Hf₂TaMoC₄ [I4/mmm, no. 139] was studied in PET-OMat-S (machine-learned potential), where its elastic stiffness constant C44 equals 171.7 GPa, its Poisson's ratio (Voigt–Reuss–Hill average) equals 0.216, its aggregate compressional wave velocity V_P equals 6.580 km s⁻¹, its polycrystalline transverse sound velocity equals 3.959 km s⁻¹ and its Debye temperature from elastic constants equals 576.1 K.
AuBiOSe [P4/nmm] was studied in rVV10, where its V/N equals 20.0 A^3/atom.
Within r2SCAN+D3(BJ), SbSeCl [C2/m, no. 12] (+3% biaxial strain parallel to (100)) is found to have a theoretical minimum direct band gap of 1.539 eV.
Within PET-OMAD-S (machine-learned potential), rock-salt VC [Fm-3m] is found to have a polycrystalline shear modulus in the Voigt-Reuss-Hill approximation of 177.5 GPa, a polycrystalline Young's modulus (Hill) of 440.5 GPa, an elastic stiffness constant C11 of 587.2 GPa, an elastic stiffness constant C12 of 131.7 GPa, an elastic stiffness constant C44 of 150.1 GPa and a frequency of the highest optical mode at Γ in the computed cell of 641.8 cm^-1. In the lab, it shows a shear modulus of 157 GPa (298 K) and a Young's modulus of 434 GPa (297 K).
Within PBEsol, Ti3Pt3Ge2Si [I-4m2] is found to have a V/N of 17.1 A^3/atom.
Y4O [Pm-3m] was studied in LDA, where its V/N equals 22.3 A^3/atom.
Within PET-OMat-S (machine-learned potential), V₆CuAg₃ [Amm2, no. 38] is found to have a V/N of 14.7 A^3/atom.
Within HSE06, Pb₂LaNbO₆ [I4/m, no. 87] is found to have a theoretical minimum direct band gap of 2.953 eV and a direction-averaged hole mass m_h (harmonic mean) of 0.616 mₑ.